First-principles data

According to r²SCAN, a neutral Sb-on-Bi antisite defect in Bi1 Ca2 K2 Sb1 in P4mm (24-site supercell) has a mean outward shift of the defect site's first shell of neighbours of -0.015 Å and a largest shift of a host atom of 0.055 Å. According to r²SCAN, a neutral native H interstitial in As1 Ca2 H1 in Cmcm (32-site supercell) has a largest shift of a host atom of 1.239 Å. At the PET-MAD-S 1.6 (machine-learned potential) level, Ta2Pt in I4/mcm shows a lowest optical phonon at the zone centre (negative if imaginary) of 74.11 cm⁻¹. At the GGA-PBEsol level, barium chromate (001) in Cmcm (film 4.0 angstroms in thickness) shows a surface energy of 0.26 J/m². According to r²SCAN, a neutral In interstitial in Sr2Pd3InSn4 in P-4m2 (30-atom cell) has a largest shift of a host atom of 2.549 Å. At the r²SCAN+SOC level, a neutral vacancy on the Cu sublattice in Al2 Cu1 Pt2 Ru1 in P-4m2 (24-atom simulation cell, with respect to the elemental phases) (remark: doubtful: it includes the strain energy of another functional's geometry) shows a formation energy of 1.10 eV. According to N12, Fe3 Si1 Zr2 in P6_3/mmc (remark: doubtful: it includes the strain energy of another functional's geometry) has a formation energy of -0.61 eV per atom. According to r²SCAN+D4, Ag1 Al4 Cu3 O8 in R-3m has a mean electronic relative permittivity of 5.269 and a long-wavelength refractive index (mean over directions) of 2.296. At the GGA-PBEsol level, Ir1 La1 Sn3 in I4mm shows a density of states within about 0.2 eV of the Fermi level of 0.346 states/eV per atom, a shear modulus (Hill average) of 26.59 GPa, a Young's modulus (Hill average) of 72.55 GPa, an elastic constant C11 of 146.9 GPa, an elastic constant C12 of 50.42 GPa and an elastic constant C13 of 67.21 GPa. At the GGA-PBEsol level, the (001) surface of CsAuSe2S in C2/c (7.0 Å film) shows an ionization energy of 4.91 eV. According to HSE, Y substituting for Ba (9-fold site) in Ba3 Hf2 O7 in I4/mmm (1-in-6 replacement) (remark: doubtful: it includes the strain energy of another functional's geometry) has a substitution energy of 0.99 eV. According to GGA-PBEsol, Bi3 S6 Sc1 in P2_1/m has a formation energy of -0.74 eV per atom. At the Hartree-Fock level, a neutral vacancy on the O sublattice in At1 Co1 O6 Ra1 in P312 (27-site supercell) shows a theoretical gap between filled and empty levels of 8.015 eV. According to N12-SX, Hf1 O8 Si1 Ti2 (100) in Imm2 (film 9.6 angstroms in thickness) has an ionization energy of 8.45 eV. According to HSE, Ni substituting for Cu in Co2 Cu1 Nb1 in Fm-3m (1-in-8 replacement) has a density of states within about 0.4 eV of the Fermi level of 0.233 states/eV per atom. According to r²SCAN, Au substituting for W in hexagonal tungsten disilicide in P6_222 (1-in-9 replacement) has a substitution energy of 4.44 eV. According to HSE, a neutral vacancy on the Cd sublattice (site 3 of 3) in Cd3 Hg4 Te8 Zn1 in Pm (32-atom simulation cell, with respect to the elemental phases) (remark: doubtful: it includes the strain energy of another functional's geometry) has a formation energy of 2.99 eV. According to sX-LDA, Cu4 Se1 Si2 Te7 Zn2 in P1 (remark: doubtful: it includes the strain energy of another functional's geometry) has an energy of mixing from Cu2ZnSiTe4 and Cu2ZnSiSe4 in the P1 structure of 9.127 meV/atom. According to r²SCAN, Co2 Ni1 W1 in P4/mmm has a lattice constant a of 3.622 Å and a lattice constant c of 3.468 Å. According to SevenNet-0+D3(BJ) (machine-learned potential), the (010) surface of Li2PtO3 in C2/m (13.5 Å film) has a surface energy of 2.25 J/m². According to r²SCAN, Mo1 Nb6 Ta4 Ti1 in Imm2 has a formation energy of -0.01 eV per atom. At the TPSS level, Al1 In3 N2 P2 in P3m1 shows a density of states within about 0.4 eV of the Fermi level of 0.070 states/eV per atom. At the HSE level, Au8 Sn1 (001) in I4/mmm (film 8.2 angstroms in thickness) (remark: doubtful) shows a density of states within about 0.2 eV of the Fermi level of 0.189 states/eV per atom. According to mBEEF, Ag2 Ge1 Te3 (010) in Cc (film 20.0 angstroms in thickness) has an electron affinity of 4.93 eV. At the r²SCAN level, Sn substituting for Al in Al1 As5 B1 Ga3 in Imm2 (1-in-5 replacement) shows a lattice constant a of 3.888 Å, a lattice constant b of 3.900 Å, a lattice constant c of 27.84 Å, a mean distance from the doped site to its 4 nearest neighbours of 2.581 Å and a change in volume per atom of 1.177 %. At the r²SCAN level, As substituting for Al in manganese aluminum in Pm-3m (1-in-16 replacement) shows a density of states within about 0.4 eV of the Fermi level of 0.543 states/eV per atom, a spin polarisation near the Fermi level of -42.79 % and a largest spin moment on one atom of 3.366 μB. According to r²SCAN, Tl2Cu2ZrS4 in C2/m has a lattice constant a of 13.86 Å, a lattice constant b of 3.782 Å and a lattice constant c of 7.695 Å. At the r²SCAN level, Cl substituting for Se (site 1 of 3) in Se8 Ta5 in C2/m (1-in-16 replacement) shows a density of states within about 0.4 eV of the Fermi level of 0.518 states/eV per atom. According to DFT-LDA, Ge substituting for Al in La4AlSn3 in Pmm2 (1 in 4) has a density of states within about 0.4 eV of the Fermi level of 0.811 states/eV per atom. According to MS2, the (101) surface of tetragonal Fe2B in I4/mcm (6.4 Å film) (remark: doubtful: it includes the strain energy of another functional's geometry) has a surface energy of 2.78 J/m². At the r²SCAN+D3(BJ) level, a nanosheet of In1 Sn1 Te1 in R-3m (layer number N = 1) shows a formation energy of -0.24 eV per atom. According to HSE, La1 P1 Rh1 in I4_1md has a density of states within about 0.4 eV of the Fermi level of 0.410 states/eV per atom.